Computed values

NaRh2P2 (I4/mmm), element: Rh | r²SCAN, with a core hole | mean E$_B$(Rh 3d5/2) with the core hole included 308.09 eV | range of Rh 3d5/2 core-level binding energies across sites 0.00 eV
La3Rh2P (Cmmm), element: Rh | r²SCAN, with a core hole | mean E$_B$(Rh 3d5/2) with the core hole included 306.28 eV | range of Rh 3d5/2 core-level binding energies across sites 0.00 eV
tetragonal CsRh$_2$As$_2$ (I4/mmm) | r²SCAN, with a core hole | mean E$_B$(Rh 3d5/2) with the core hole included 307.68 eV | range of Rh 3d5/2 core-level binding energies across sites 0.00 eV
hexagonal Mg$_2$RhP (P6$_3$/mmc), element: Rh | r²SCAN, with a core hole | mean E$_B$(Rh 3d5/2) with the core hole included 307.14 eV | range of Rh 3d5/2 core-level binding energies across sites 0.00 eV